{"formula": "MnIr3 (111) surface", "sg": "Pm-3m, #221", "case": "t_film = 4.4 Å", "xc": "DFT-r2SCAN", "electron work function [eV]": 4.9}
{"formula": "BaCaAu2As2 (11-20) surface", "sg": "P-3m1, #164", "case": "t_film = 4.5 Å", "xc": "DFT-r2SCAN", "VBM depth below vacuum [eV]": 3.6}
{"formula": "copper germanium sulfide", "sg": "Imm2, #44", "case": "arsenic substitutional on sulfur (next to 3 Cu and 1 Ge), 1 of 15 replaced", "xc": "r²SCAN+D3(BJ)-ATM", "remark": "doubtful: it includes the strain energy of another functional's geometry", "substitution energy [eV]": 1.5}
{"formula": "NbPtSi (110) surface", "sg": "Pnma, #62", "case": "t_film = 6.6 Å", "xc": "EV93", "density of states within about 0.2 eV of the Fermi energy [states/eV per atom]": 0.574}
{"formula": "Na3Pt10Si5", "sg": "R32", "case": "Ag substituting for Pt (site 1 of 3), 1 in 20", "xc": "rVV10", "substitution energy [eV]": 0.5}
{"formula": "monoclinic Pt3Si (010) surface", "case": "t_film = 3.9 Å", "xc": "DFT-r2SCAN", "density of states within about 0.2 eV of the Fermi energy [states/eV per atom]": 0.642}
{"formula": "Rb2KInF6", "sg": "I4/m", "case": "Sc substituting for In, 1 in 4", "xc": "GW (G₀W₀@r²SCAN)", "calculated width of the largest electronic gap close to E_F [eV]": 9.495, "calculated HOMO-LUMO gap [eV]": 9.495}
{"formula": "Cu2ZrS3", "sg": "P21/m", "case": "sheet, 2 layers", "xc": "HSE06+D3", "remark": "doubtful: the cells may differ in a second way, such as a distortion that only some of them made, so their differences needn't come from the stated change", "E_vac − E_CBM [eV]": 4.3}